Computed values

At the r2SCAN+rVV10 shifted to the HSE06 gap level, RbGdHgSe$_3$ (Cmcm) shows a theoretical onset energy in excess of the band gap E$_g$ of 0.10 eV, a direct optical absorption onset E$_{onset}$ at 10 μm⁻¹ of 3.19 eV, a 589 nm absorption coefficient due to k-conserving transitions of 0.00 per μm and a theoretical maximum power conversion efficiency of a 0.5 μm thick solar cell from direct absorption of 15.4 %.
At the r2SCAN shifted to the HSE06 gap level, Cs3Cr2O8H (C2/m) shows a direct optical absorption onset E$_{onset}$ at 1 μm⁻¹ of 4.42 eV, a theoretical onset energy in excess of the band gap E$_g$ of 0.05 eV, a direct optical absorption onset E$_{onset}$ at 10 μm⁻¹ of 4.47 eV, a 589 nm absorption coefficient due to k-conserving transitions of 0.00 per μm and a theoretical maximum power conversion efficiency of a 0.5 μm thick solar cell from direct absorption of 0.0 %.
At the HSE06 level, Bi$_2$HgO$_4$ (C2/m) shows a theoretical smallest valence-to-conduction band separation at the same k-point of 3.39 eV, a theoretical band gap with SOC of 2.82 eV and a theoretical direct band gap with SOC of 3.21 eV.
At the r2SCAN level, Sr$_2$Ni$_9$Ga (Cmmm) shows an average Bader volume per Sr atom of 16.1 Å^3, an average Bader volume per Ni atom of 13.9 Å^3 and an average Bader volume per Ga atom of 15.2 Å^3.
According to r2SCAN, TaIrPd (Cmcm) has an imaginary dielectric function ε$_2$ (interband only) at 3 eV of 23 and an imaginary dielectric function ε$_2$ (interband only) at 5 eV of 15.
According to r2SCAN, Sc$_5$Zr$_4$ (I4/mmm) has an average Bader volume per Sc atom of 16.2 Å^3 and an average Bader volume per Zr atom of 33.7 Å^3.
At the r2SCAN level, CaBiVO5 (P-1) shows a C24 of -11.0 GPa, a C25 of 3.2 GPa, a C26 of 4.6 GPa, a C34 of -2.8 GPa, a C35 of -17.4 GPa and a C36 of -21.4 GPa.
According to r2SCAN+U, Sr$_3$LaV$_2$O$_8$ (Amm2) has a principal EFG component V$_{zz}$ at the La site of -14.0 ×10²¹ V/m², an EFG asymmetry (La) of 0.04, an unsigned quadrupole coupling constant (QCC) of La of 69.7 MHz and a highest-frequency La NQR line of 14.9 MHz.